Calculated properties

1. elementary step CH₃NCH₂* → CH₃NCH* + H* at the Si/Ti-terminated (0001) surface of Ti₅Si₃: harmonic transition-state theory on optB88-vdW//rev-vdW-DF2 (remark: the same calculation in rev-vdW-DF2 missed its lab check on barriers; the program warned about an electronic state) decadic logarithm of the forward rate coefficient in s⁻¹ at 200 °C 9.7, decadic logarithm of the forward rate coefficient in s⁻¹ at 300 °C 10.3, decadic logarithm of the forward rate coefficient in s⁻¹ at 400 °C 10.8, log10 of the reverse reaction rate per site in s⁻¹ at unit coverages and 300 °C -3.6, log10 of the reactive sticking probability at 300 °C 0.0
2. pseudomorphic Cu on Pt(111): r2SCAN+rVV10 (remark: this method missed its lab check on wetting; the slab's magnetism may be an artefact) wetting energy per atom for monolayer 1 (relative to unstrained bulk metal, negative if wetting is favorable) -0.09 eV, film growth energy per atom for monolayer 2, referenced to the relaxed bulk metal 0.05 eV, film growth energy per atom for monolayer 3, referenced to the relaxed bulk metal 0.15 eV, Δγ for the first monolayer, bulk-metal reference -0.22 J/m^2, −E_ads per atom for the first monolayer, relative to free atoms (positive = bound) 4.23 eV, energy per atom to bury the first monolayer beneath the top substrate layer -0.40 eV
3. amorphous In-Ga-Zn oxide (In:Ga:Zn = 3:2:1), In atom (bonded to 6 O at 2.11 to 2.57 Å), defect-free, quenched sample 2: r2SCAN with semicore states (remark: such values missed their lab check, which had only other elements; a learned potential made the glass) QCC C_Q for In-115 298 MHz
4. Cu(111) (clean surface), F atom (bonded to 2 Cu of the surface; one of 3 alike) of reacted SF6 (split into F3S (with no bond to the surface) and 3 × F (on Cu)), adsorbate coverage of 1.14 per nm²: PBEsol ΔSCF on r2SCAN+rVV10 geometries (remark: its lab check passed, but had no case like this; other products may be lower) E_B(F 1s) (E_F = 0, calibrated to one experimental line) 683.25 eV